Ni₃Cu₂Ga₂ intermetallic in #12; r²SCAN; plasma frequency 5.71 eV; rms Fermi velocity 5.48 ×10⁵ m/s; resistivity times mean free path 8.61 ×10⁻¹⁶ Ω m²; lowest plasma frequency 4.85 eV; highest plasma frequency 6.39 eV; resistivity times mean free path along best axis 6.93 ×10⁻¹⁶ Ω m²
La₅GeBi₂ in #55; r²SCAN+rVV10; plasma frequency 1.60 eV; rms Fermi velocity 1.89 ×10⁵ m/s; resistivity times mean free path 39.3 ×10⁻¹⁶ Ω m²; lowest plasma frequency 1.15 eV; highest plasma frequency 1.96 eV; resistivity times mean free path along best axis 28.8 ×10⁻¹⁶ Ω m²
CuMnIn2Se4 in I-42m; r²SCAN+rVV10; plasma frequency 2.46 eV; rms Fermi velocity 3.71 ×10⁵ m/s; resistivity times mean free path 34.5 ×10⁻¹⁶ Ω m²; lowest plasma frequency 2.37 eV; highest plasma frequency 2.50 eV; resistivity times mean free path along best axis 32.4 ×10⁻¹⁶ Ω m²
Ba₂InGeSe₅ in #36; r²SCAN+rVV10; plasma frequency 1.53 eV; rms Fermi velocity 3.31 ×10⁵ m/s; resistivity times mean free path 74.1 ×10⁻¹⁶ Ω m²; lowest plasma frequency 0.23 eV; highest plasma frequency 2.04 eV; resistivity times mean free path along best axis 49.5 ×10⁻¹⁶ Ω m²
LaCoPd2Ga4 in R-3m; r²SCAN; plasma frequency 3.65 eV; rms Fermi velocity 4.70 ×10⁵ m/s; resistivity times mean free path 18.4 ×10⁻¹⁶ Ω m²; lowest plasma frequency 2.41 eV; highest plasma frequency 4.13 eV; resistivity times mean free path along best axis 14.8 ×10⁻¹⁶ Ω m²
V₂Pt₉Au intermetallic in #123; r²SCAN; plasma frequency 3.98 eV; rms Fermi velocity 3.00 ×10⁵ m/s; resistivity times mean free path 10.5 ×10⁻¹⁶ Ω m²; lowest plasma frequency 2.09 eV; highest plasma frequency 4.65 eV; resistivity times mean free path along best axis 7.99 ×10⁻¹⁶ Ω m²
TiNiAl₂ intermetallic in #123; r²SCAN; plasma frequency 4.34 eV; rms Fermi velocity 4.77 ×10⁵ m/s; resistivity times mean free path 13.2 ×10⁻¹⁶ Ω m²; lowest plasma frequency 4.20 eV; highest plasma frequency 4.61 eV; resistivity times mean free path along best axis 13.0 ×10⁻¹⁶ Ω m²
V₂RhPd₈ intermetallic in #12; r²SCAN; plasma frequency 3.01 eV; rms Fermi velocity 2.59 ×10⁵ m/s; resistivity times mean free path 16.7 ×10⁻¹⁶ Ω m²; lowest plasma frequency 2.69 eV; highest plasma frequency 3.17 eV; resistivity times mean free path along best axis 14.7 ×10⁻¹⁶ Ω m²
Sr₃Mg₄Pd₄ intermetallic in #71; r²SCAN; plasma frequency 3.89 eV; rms Fermi velocity 5.93 ×10⁵ m/s; resistivity times mean free path 20.2 ×10⁻¹⁶ Ω m²; lowest plasma frequency 3.11 eV; highest plasma frequency 4.55 eV; resistivity times mean free path along best axis 14.9 ×10⁻¹⁶ Ω m²
Sr₂PtSn₃ intermetallic in #8; r²SCAN; plasma frequency 2.56 eV; rms Fermi velocity 4.90 ×10⁵ m/s; resistivity times mean free path 38.8 ×10⁻¹⁶ Ω m²; lowest plasma frequency 2.01 eV; highest plasma frequency 2.87 eV; resistivity times mean free path along best axis 30.3 ×10⁻¹⁶ Ω m²
Lu₂RhIr intermetallic in #225; r²SCAN; plasma frequency 4.05 eV; rms Fermi velocity 6.15 ×10⁵ m/s; resistivity times mean free path 19.9 ×10⁻¹⁶ Ω m²
Ag₃Bi₈S₁₃ (silver bismuth sulfide) in #12; r²SCAN+rVV10; plasma frequency 1.64 eV; rms Fermi velocity 4.04 ×10⁵ m/s; resistivity times mean free path 85.0 ×10⁻¹⁶ Ω m²; lowest plasma frequency 0.37 eV; highest plasma frequency 2.64 eV; resistivity times mean free path along best axis 37.3 ×10⁻¹⁶ Ω m²
Y₂Ni₉Ga intermetallic in #65; r²SCAN; plasma frequency 3.38 eV; rms Fermi velocity 2.87 ×10⁵ m/s; resistivity times mean free path 14.0 ×10⁻¹⁶ Ω m²; lowest plasma frequency 3.15 eV; highest plasma frequency 3.56 eV; resistivity times mean free path along best axis 13.4 ×10⁻¹⁶ Ω m²
Sc₂CrRe₃ intermetallic in #166; r²SCAN; plasma frequency 3.94 eV; rms Fermi velocity 4.51 ×10⁵ m/s; resistivity times mean free path 15.7 ×10⁻¹⁶ Ω m²; lowest plasma frequency 1.84 eV; highest plasma frequency 4.65 eV; resistivity times mean free path along best axis 11.6 ×10⁻¹⁶ Ω m²
TiTaNi₄ intermetallic in #123; r²SCAN; plasma frequency 3.96 eV; rms Fermi velocity 4.48 ×10⁵ m/s; resistivity times mean free path 14.9 ×10⁻¹⁶ Ω m²; lowest plasma frequency 2.70 eV; highest plasma frequency 4.46 eV; resistivity times mean free path along best axis 11.7 ×10⁻¹⁶ Ω m²
Sc₂FePdC (scandium iron palladium carbide) in #123; r²SCAN; plasma frequency 3.64 eV; rms Fermi velocity 3.39 ×10⁵ m/s; resistivity times mean free path 13.7 ×10⁻¹⁶ Ω m²; lowest plasma frequency 3.33 eV; highest plasma frequency 4.19 eV; resistivity times mean free path along best axis 11.7 ×10⁻¹⁶ Ω m²